Calculated properties

With RPBE//r2SCAN+rVV10, we obtain for the reaction Zn* + F* + Hacac(g) → Zn(acac)* + HF(g) at the added Zn atom (originally bonded to 5 F) on ZnF2(110) slab with one more ZnF2 unit (1.65 nm² supercell) (remark: not checked against measurements) a reaction energy of the ligand's uptake of -0.33 eV.

Calculations on the reaction O-H* + Mo(MeCp)(CO)2(NO) → O-Mo(CO)2(NO)* + MeCpH (Mo(MeCp)(CO)2(NO) = dicarbonyl(methylcyclopentadienyl)(nitrosyl)molybdenum) on Cu2O(100) with 5.6 bridging OH per nm² (a model of copper's native oxide) (1.43 nm² cell) with r2SCAN+rVV10 yield a zero-point correction to the transition-state energy (relative to the separated reactants) of -0.12 eV.

Calculations on the gas-phase dissociative ionization e⁻ + Ni(OH)(Me-amd) → Ni(Me-amd) + OH⁺ + 2 e⁻ (Me-amd: N,N'-dimethylacetamidinato) with r2SCAN-D4//ωB97X-D3(BJ) (remark: not checked against measurements) yield a thermochemical threshold energy at 0 K of 17.10 eV.

With r2SCAN meta-GGA, we obtain for the carbon interstitial in sapphire (aluminum(III) oxide) (charge 0, C1 symmetry, atom: the defect's C, with 1 O and 2 Al as neighbours) an on-site force constant (stiffest axis, with all other atoms held) of 49.1 eV/Å², an on-site force constant (middle axis, with all other atoms held) of 32.6 eV/Å² and an on-site force constant (softest axis, with all other atoms held) of 13.0 eV/Å².

With DFT (PBEsol), we obtain for Ca-doped monoclinic ZrO2 (P21/c) with Ca on 3.12% of cation sites and charge-compensating vacancies on 1.56% of O sites (lattice-matched to the polar phase's (001) plane under +2% biaxial strain, own minimum-energy orientation, cation disorder from a single Zr31CaO63 SQS) (remark: not checked against measurements) a shortest edge of the pseudocubic cell of 5.156 Å, a middle edge of the pseudocubic cell of 5.158 Å and a longest edge of the pseudocubic cell of 5.364 Å.

With ωB97X-D3(BJ), we obtain for gaseous MoCl4(NMe2) (name: tetrachloro(dimethylamido)molybdenum) a Mo-Cl distance (center to ligand) of 2.300 Å, a Mo-N distance of 1.834 Å, a smallest Cl-Mo-Cl angle of 88 degrees, a largest Cl-Mo-Cl angle of 163 degrees, a smallest Cl-Mo-N angle of 98 degrees and a largest Cl-Mo-N angle of 101 degrees.

Calculations on the lithium interstitial in silicon carbodiimide nitride (Si2CN4) [Aea2] with HSE06 hybrid DFT yield a distance from the Li atom to its nearest neighbour, N (charge +1) of 2.18 Å.

Calculations on Al randomly substituted for Zr in zirconium(III) nitride (ZrN) [Fm-3m] (defect-to-lattice-site ratio 5.8:100, corresponding to 12% of the zirconium positions) with r2SCAN on PBEsol geometries yield a density of states at the Fermi level of 0.29 states/(eV atom).

Calculations on the fcc Ir(111) / 7 atomic planes of bcc Ta(110) / fcc Ir(111) junction (listed from the bottom up, matched at 6:5:6 surface cells, strained by up to 0.9%, each crystal's close-packed rows turned from the last one's by 19° then 19°, the two leads twinned) with DFT (PBEsol) (remark: the same calculation in r2SCAN missed its lab check; an idealized interface) yield a work of adhesion (between the Ta and the upper Ir) of 5.75 J/m².

With harmonic transition-state theory on RPBE//rev-vdW-DF2, we obtain for bond scission in Ta(HBr)(NH2)Br4* to give Ta(NH2)Br4* and HBr* on the N-terminated ε-TaN(10-11) slab (remark: only an estimate, as no saddle converged; a reactant or product has no intact minimum; further bonds break past the saddle) a log10 of the forward rate constant in s⁻¹ (200 °C) of 12.8, a log10 of the forward rate constant in s⁻¹ (300 °C) of 12.7 and a log10 of the forward rate constant in s⁻¹ (400 °C) of 12.6.

With r2SCAN with half a core hole, we obtain for an O atom (neighbours In at 1.99 Å (which has 4 O), In at 2.05 Å (5 O), In at 2.13 Å (6 O); 2.01 Å from the defect) at an O vacancy (charge +2; the missing O was bonded to 3 In; nearest metals In at 2.2 Å, In at 2.3 Å, In at 2.3 Å, In at 3.6 Å and In at 3.6 Å) in amorphous In-Ga-O with In:Ga = 3:1 (broadening width 1 eV, energies corrected to reproduce the experimental peak in ZnO) (remark: such values missed their lab check; a learned potential made the glass) an onset of the O K-edge absorption (where the cross-section reaches 0.25 Mb) of 530.97 eV, a centroid of the O K-edge absorption (over 528 to 548 eV) of 538.80 eV, a peak energy of the O K-edge absorption (1st of 3 peaks) of 533.6 eV, a peak energy of the O K-edge absorption (2nd of 3 peaks) of 539.4 eV and a peak energy of the O K-edge absorption (3rd of 3 peaks) of 545.6 eV.

Calculations on Al(iPr-amd)Cl2* → AlCl2* + iPr-amd* on Al/Co-terminated CoAl(110) (iPr-amd: N,N'-diisopropylacetamidinate) with RPBE//rev-vdW-DF2 (remark: the program warned about an electronic state; the reactant is unbound in this method, so this means little) yield an activation barrier from the adsorbed reactant of 0.03 eV.

With r2SCAN+rVV10, we obtain for the reaction NH3(g) → NH2* + H* (dissociative adsorption) at neighbouring atoms of two dimers in one row (bare Si and bare Si) on adsorbate-free Si(001)-(2×1) (2.36 nm² supercell) (remark: this method missed its lab check on barriers; the path was followed in a higher electronic state) an activation barrier (from the adsorbed state) of 1.04 eV, a transition-state energy (relative to the separated reactants) of -0.61 eV and a reverse barrier of 1.60 eV.

With r2SCAN ΔSCF on r2SCAN+rVV10 geometries, we obtain for an O atom (in C6MoO6; bonded to C, and to Si of the surface) of reacted Mo(CO)6 (turned into C6H2MoNO6 (with NH2 from the slab, on Si)) on a-Si3N4 with 4.3 NH2/nm² and 4.3 NH/nm² (coverage 0.86 × 10¹⁴ cm⁻²) (remark: not checked against measurements; one small patch, and a learned potential made the glass; the surface is metastable, as it has a lower form; other products may be lower) a core-level O 1s binding-energy shift (relative to O bonded to C in gaseous hexacarbonylmolybdenum) of -3.22 eV, an initial-state part of the O 1s shift (relative to O bonded to C in gaseous hexacarbonylmolybdenum) of -2.39 eV and a final-state (screening) part of the O 1s shift (relative to O bonded to C in gaseous hexacarbonylmolybdenum) of -0.83 eV.

With PBEsol ΔSCF on r2SCAN+rVV10 geometries, we obtain for a Ti atom (bonded to 4 I, and to O and 2 Ru of the surface) of intact adsorbed TiI4 on Ru(0001) with a quarter monolayer of atomic oxygen adsorbed at hcp hollows in a (2×2) arrangement (coverage 0.99 × 10¹⁴ cm⁻²) (remark: not checked against measurements; partly dissociated, with a bond stretched by over 18%; at best metastable, as a reacted form is lower; a bond of the surface opens; less sure for a transition metal in a compound) a core-level Ti 2p3/2 binding-energy shift (relative to Ti bonded to 4 I in gaseous titanium tetraiodide, after adding the adsorbate-free surface's work function) of -2.69 eV.

With HSE06 on r2SCAN geometries, we obtain for an In atom (with a share of the trapped electrons; neighbours O at 2.04, 2.14, 2.32 and 2.46 Å; nearest metal In at 2.84 Å; 3.39 Å from the defect) at interstitial H (charge -1; as a hydroxyl; nearest metals Ga at 2.3 Å, Ga at 2.3 Å, Zn at 2.4 Å, Zn at 2.5 Å and In at 3.2 Å) in amorphous InGaZnO4 (cooled at 270 K/ps) (remark: such values missed their lab check, which had only other elements; a learned potential made the glass; metals trap two of the electrons, and in HSE06 such forms are almost never as stable as charge +1; includes a lasting rearrangement of the glass) a quadrupole coupling C_Q of ¹¹⁵In of -352 MHz and a field-gradient asymmetry η of 0.80.